Formula	System	Theory	Remark	Log10 of the desorption rate constant in s⁻¹ (200 °C)	Log10 of the desorption rate constant in s⁻¹ (300 °C)	Log10 of the desorption rate constant in s⁻¹ (400 °C)
AlCl₃* on Ir(111)	-	detailed balance with unit sticking on rev-vdW-DF2	this method missed its lab check on binding energies	-4.4	-0.8	1.7
CO₂ adsorbed on the Ni/Si-terminated NiSi(111) surface	-	detailed balance with unit sticking on optB88-vdW//rev-vdW-DF2	the same calculation in rev-vdW-DF2 missed its lab check on binding energies	6.4	8.1	9.2
WO2I2 adsorbed on Si-terminated tetragonal WSi2(112)	-	detailed balance with unit sticking on RPBE//rev-vdW-DF2	the same calculation in rev-vdW-DF2 missed its lab check on binding energies; the surface itself rearranges; some starts fell apart, so it may be short-lived	3.3	5.9	7.7
PhEt adsorbed on Ru(10-11)	PhEt: ethylbenzene	detailed balance with unit sticking on r2SCAN+rVV10//rev-vdW-DF2	the same calculation in rev-vdW-DF2 missed its lab check on binding energies	-16.3	-10.2	-5.9
C₂H₄ surface species on an MoSi₂(112) slab (tetragonal, Si-terminated)	-	detailed balance with unit sticking on r2SCAN+rVV10//rev-vdW-DF2	the same calculation in rev-vdW-DF2 missed its lab check on binding energies	1.6	4.3	6.1
Si₂Cl₆ adsorbed on the Si/Ti-terminated Ti₅Si₃(0001) surface	-	detailed balance with unit sticking on r2SCAN+rVV10//rev-vdW-DF2	the same calculation in rev-vdW-DF2 missed its lab check on binding energies; run without spin, with rev-vdW-DF2's change with spin added; the program warned about an electronic state; some starts fell apart, so it may be short-lived	5.7	7.7	9.0
H₂O* on Mo(111)	-	detailed balance with unit sticking on r2SCAN+rVV10//rev-vdW-DF2	the same calculation in rev-vdW-DF2 missed its lab check on binding energies	6.1	7.6	8.6
C₂H₆ adsorbed on Al-terminated theta-CuAl₂(001)	-	detailed balance with unit sticking on r2SCAN+rVV10//rev-vdW-DF2	the same calculation in rev-vdW-DF2 missed its lab check on binding energies	11.8	12.0	12.1
CH₂CCH₂ adsorbed on the Al/Rh-terminated RhAl(110) surface	-	detailed balance with unit sticking on rev-vdW-DF2	this method missed its lab check on binding energies	1.0	3.8	5.8
SiI₄ adsorbed on the Si-terminated CoSi₂(111) surface	-	detailed balance with unit sticking on optB88-vdW//rev-vdW-DF2	the same calculation in rev-vdW-DF2 missed its lab check on binding energies	8.6	10.0	11.0
NH₃ adsorbed on Al-terminated γ-TiAl(110)	-	detailed balance with unit sticking on r2SCAN+rVV10//rev-vdW-DF2	the same calculation in rev-vdW-DF2 missed its lab check on binding energies; the slab's lower magnetic state isn't used	5.5	7.1	8.2
AlCl₃ adsorbed on the Al-terminated Al₃Ta(110) surface	-	detailed balance with unit sticking on optB88-vdW//rev-vdW-DF2	the same calculation in rev-vdW-DF2 missed its lab check on binding energies	-7.2	-3.1	-0.3
C6H6 adsorbed on Al-terminated Al3Ti(110)	-	detailed balance with unit sticking on optB88-vdW//rev-vdW-DF2	the same calculation in rev-vdW-DF2 missed its lab check on binding energies	9.5	10.4	11.0
Ir(CH₂CHCH₂)(CO)₃ adsorbate on IrSi(011) with Si termination, indexed with axes b < a < c	-	detailed balance with unit sticking on RPBE//rev-vdW-DF2	the same calculation in rev-vdW-DF2 missed its lab check on binding energies	10.3	12.1	13.3
Ni(dmap)2 adsorbed on Si-terminated NiSi2(111)	dmap: 1-dimethylamino-2-propoxide	detailed balance with unit sticking on r2SCAN+rVV10//rev-vdW-DF2	the same calculation in rev-vdW-DF2 missed its lab check on binding energies	1.2	4.1	6.2
NiI₂ on δ-Ni₂Si(100), Ni-terminated, in the b < a < c axis setting	-	detailed balance with unit sticking on optB88-vdW//rev-vdW-DF2	the same calculation in rev-vdW-DF2 missed its lab check on binding energies; some starts fell apart, so it may be short-lived	-29.8	-21.6	-15.8
AlH₂Br* on W(110)	-	detailed balance with unit sticking on r2SCAN+rVV10//rev-vdW-DF2	the same calculation in rev-vdW-DF2 missed its lab check on binding energies; some starts fell apart, so it may be short-lived	-23.9	-16.8	-11.9
CHCOH* on Ni(111)	-	detailed balance with unit sticking on rev-vdW-DF2	this method missed its lab check on binding energies	-16.4	-10.4	-6.2
Al(dmap)Cl2 adsorbed on Al/Ni-terminated NiAl(110)	dmap: 1-dimethylamino-2-propoxide	detailed balance with unit sticking on optB88-vdW//rev-vdW-DF2	the same calculation in rev-vdW-DF2 missed its lab check on binding energies; an adsorbate has partly split	-1.0	2.3	4.5
AlH2(EtCp) adsorbed on Al-terminated RuAl(100)	-	detailed balance with unit sticking on optB88-vdW//rev-vdW-DF2	the same calculation in rev-vdW-DF2 missed its lab check on binding energies	-8.7	-3.9	-0.6
TiCl₃ adsorbed on C49 TiSi₂(021) with Si termination (a < c < b setting)	-	detailed balance with unit sticking on RPBE//rev-vdW-DF2	the same calculation in rev-vdW-DF2 missed its lab check on binding energies; the surface itself rearranges	9.5	11.0	12.0
NHNH adsorbed on the N/Ti-terminated TiN(100) surface	-	detailed balance with unit sticking on optB88-vdW//rev-vdW-DF2	the same calculation in rev-vdW-DF2 missed its lab check on binding energies	-4.8	-1.0	1.6
CH₃NC(CH₃)NCH₂ adsorbed on Ru/Si-terminated CsCl-type RuSi(110)	-	detailed balance with unit sticking on optB88-vdW//rev-vdW-DF2	the same calculation in rev-vdW-DF2 missed its lab check on binding energies	-5.7	-1.3	1.7
Zn(iPr-amd)(C2H5) adsorbed on Cu(111)	iPr-amd: N,N'-diisopropylacetamidinate	detailed balance with unit sticking on optB88-vdW//rev-vdW-DF2	the same calculation in rev-vdW-DF2 missed its lab check on binding energies; some starts fell apart, so it may be short-lived	2.6	5.6	7.7